DFT results

4H-SiC (0001) bearing a single OH on each uppermost Si atom, ordered monolayer of the aminosilane C6H17NSi (O-H* + R-SiMe2(NMe2) → O-SiMe2R* + HNMe2, R = ethyl), Γ = 3.05 molecules nm⁻², 1/cell by BEEF-vdW on rev-vdW-DF2 geometries (remark: this kind of calculation missed its lab check; on the hexagonally stacked one of this polytype's two terraces; such changes were mostly too negative; the uncoated slab has two close forms, which differ in work function) → change in work function on coating (the step in the vacuum level, with no band bending) -0.08 eV